At the PBEsol level, P_N (next to 6 Ti) in Ti3Nb2N5 (#139) (20% P) shows a DOS near EF (about ±0.4 eV) of 0.445 states/eV per atom.

At the r2SCAN level, C_O (4-fold site) in KNb4O5F (#123) (1 in 15) shows a DOS near EF (about ±0.4 eV) of 0.292 states/eV per atom.

According to WC, NbZrO4 (#123) (remark: doubtful) has a DOS near EF (about ±0.4 eV) of 0.545 states/eV per atom.

According to r2SCAN, a neutral O vacancy (3-fold site) in NaTiO2 (R3m) (28-atom cell) has a DOS near EF (about ±0.4 eV) of 0.455 states/eV per atom.

At the PBE level, a sheet of FeS shows a DOS near EF (about ±0.4 eV) of 0.590 states/eV per atom.

At the LDA level, Bi_Sn (next to 2 C and 2 Ge) in SnSi2CGe2 (#1) (1 in 6) shows a DOS near EF (about ±0.4 eV) of 0.140 states/eV per atom.

According to LAK, Cu_Ni in CoNiGeSi (#25) (12.5% Cu) (remark: doubtful: the average over energy may be far from the value at the Fermi level itself, and can even change the other way) has a DOS near EF (about ±0.4 eV) of 0.582 states/eV per atom.

At the PBEsol level, Mg3Al4 (C2/m) shows a DOS near EF (about ±0.4 eV) of 0.392 states/eV per atom.

At the r2SCAN level, ThCo2Si2 (#139) shows a DOS near EF (about ±0.4 eV) of 0.603 states/eV per atom and a highest spin magnetic moment among all atomic sites of 0.708 μB.

According to PBEsol, V_W^0 in WRuO4 (#113) (24-atom cell) has a DOS near EF (about ±0.4 eV) of 0.336 states/eV per atom.

According to PBE, Mg3Cu5 (#21) has a DOS near EF (about ±0.4 eV) of 0.304 states/eV per atom.

At the LAK level, body-centered cubic potassium metal shows a DOS near EF (about ±0.4 eV) of 0.731 states/eV per atom.

According to LAK, fluorite-type platinum dialuminide has a DOS near EF (about ±0.4 eV) of 0.370 states/eV per atom.

At the PBEsol level, Cu_Pt (site 3 of 4) in Pt4GeSi3 (#6) (1 in 16) shows a DOS near EF (about ±0.4 eV) of 0.266 states/eV per atom.

At the PBEsol level, V_B^0 in AlB2-type zirconium boride (#191) (24-atom cell) shows a DOS near EF (about ±0.4 eV) of 0.266 states/eV per atom.

At the PBEsol level, RbTiPBr2 (#187) shows a DOS near EF (about ±0.4 eV) of 0.302 states/eV per atom.

At the r2SCAN+rVV10 level, O_i^0 in AlB2-type yttrium diboride (24-atom cell) shows a DOS near EF (about ±0.4 eV) of 0.254 states/eV per atom.

At the LDA level, V2SeTe3 (#156) shows a DOS near EF (about ±0.4 eV) of 0.634 states/eV per atom, a spin polarization near the Fermi level of -19.44 % and a highest spin magnetic moment among all atomic sites of 0.969 μB.

According to LDA, Ti9Se2 (Pbam) has a DOS near EF (about ±0.4 eV) of 1.146 states/eV per atom.

According to revTPSS, ZrTi4N5 (Immm) has a DOS near EF (about ±0.4 eV) of 0.416 states/eV per atom.

At the PBEsol level, Si_As in GaBPAs (#160) (1 in 7) shows a DOS near EF (about ±0.4 eV) of 0.130 states/eV per atom.

According to LAK, ZrTa2C3 (Immm) has a DOS near EF (about ±0.4 eV) of 0.261 states/eV per atom.

At the r2SCAN+rVV10 level, Ti substituting for V in AlB2-type VB2 (P6/mmm) (1 in 8) shows a DOS near EF (about ±0.4 eV) of 0.364 states/eV per atom.

At the r2SCAN level, TaWMo (Cmmm) shows a DOS near EF (about ±0.4 eV) of 0.478 states/eV per atom and a formation energy referenced to the Fmmm phases of W2Mo and Ta2Mo of -71.20 meV per atom.

At the revPBE+D3(BJ) level, Ga2NAs (#160) shows a DOS near EF (about ±0.4 eV) of 0.143 states/eV per atom.

According to TPSS, N_C (next to 3 Nb and 3 Ta) in Ti2NbTa2C5 (#160) (20% N) (remark: doubtful: the average over energy may be far from the value at the Fermi level itself, and can even change the other way) has a DOS near EF (about ±0.4 eV) of 0.320 states/eV per atom.

According to r2SCAN, H_i^0 in TaMoC2 (#187) (36-atom cell) has a DOS near EF (about ±0.4 eV) of 0.436 states/eV per atom.

According to PBE, Pd4ZnAl (#31) has a DOS near EF (about ±0.4 eV) of 0.333 states/eV per atom.

At the r2SCAN+D3(BJ) level, Zn substituting for Al (site 2 of 2) in Cu15Al4 (P4/mmm) (25% Zn) shows a DOS near EF (about ±0.4 eV) of 0.283 states/eV per atom.

According to PBE, Zr substituting for La in LaZnSbS (P4/nmm) (1 in 8) has a DOS near EF (about ±0.4 eV) of 0.119 states/eV per atom.

At the r2SCAN level, Pt_Ir in PdCoIr2Si8 (#65) (1 in 4) shows a DOS near EF (about ±0.4 eV) of 0.219 states/eV per atom.

According to PBE, Nb3C2I (#164) has a DOS near EF (about ±0.4 eV) of 0.477 states/eV per atom.